Calculated properties

AlN in R3m / r2SCAN-L / calculated widest gap near the Fermi level 4.205 eV / calculated gap between filled and empty levels 4.205 eV [observed: AlN (2H, P63mc): band gap = 6.2 eV (300 K)]
RbMnO6I in P312, neutral point defect H_i, 27-atom cell / r²SCAN / net spin moment of the cell 7.999 μB / largest spin moment on one atom 2.692 μB
(001) NiCu6 surface in C2/m, 7.5 Å film / r²SCAN (remark: doubtful: it includes the strain energy of another functional's geometry) / surface energy 1.87 J/m²
Sn3S2Se4, neutral point defect Sn_Se (site 2 of 2) in a sheet, 27-atom cell / LAK / calculated widest gap near the Fermi level 0.767 eV / calculated gap between filled and empty levels 0.767 eV